Simulation summary

compound	symmetry	functional	remark	formation energy [eV/atom]
MgAgAs-type ErPtSb	-	SOGGA11	-	-1.22
triclinic Ga₆N₂P₂BiSb	P1	GGA-PBEsol	-	-0.11
Nb2ZrC3	Immm	GGA-PBEsol	-	-0.74
cubic NaMgRhH₆	F4̄3m	RPA@r²SCAN	-	-0.31
rhombohedral Na₃AuS₂	R3̄c	r²SCAN+D4	-	-1.08
monoclinic Cs₄Bi₃SbN₄	Cm	GGA-PBEsol	doubtful: the cell isn't fully relaxed	-0.26
Zr2PdAl3	R-3m	LDA	doubtful: it includes the strain energy of another functional's geometry	-0.71
ScPd2Ga2	P-3m1	SCAN+rVV10	-	-0.79
hexagonal La₂Ni₂GeSi	P6̄m2	LDA	-	-0.64
AuAg3In2	Pm	SOGGA11	-	-0.07
Mg3Cd3Se5Te	P3m1	vdW-DF3-opt1	-	-0.87
monoclinic MgCd₂PClI₂	Pm	HSE06	-	-0.84
tetragonal Mo₂RuCu	P4mm	PET-OMAD-S (machine-learned potential)	-	0.22
LiAgGa2Se4	I-4	r²SCAN+SOC	-	-0.80
cubic Mg₃HgO₄	P4̄3m	WC	-	-2.12
orthorhombic Sn₃ZnO₄	Amm2	LDA	doubtful: it includes the strain energy of another functional's geometry	-1.45
rhombohedral Mg₂CoZn₃	R3̄m	r²SCAN-L	-	-0.13
monoclinic GeSnS₂Se₂	Cm	GAM	doubtful: it includes the strain energy of another functional's geometry	-0.06
orthorhombic NbAu	Cmme	GGA-PBEsol	-	-0.14
triclinic Na₂InAlSeS₃	P1	r²SCAN	-	-1.23
rhombohedral CaYTeSe	R3m	rev-vdW-DF2	-	-1.74
triclinic NaAg₂BiBrCl₅	P1	r²SCAN	-	-1.11
triclinic MgBeSn₂P₂As₂	P1	LDA	doubtful: it includes the strain energy of another functional's geometry	-0.22
CdZn3SiO6	R3m	vdW-DF2	-	-1.56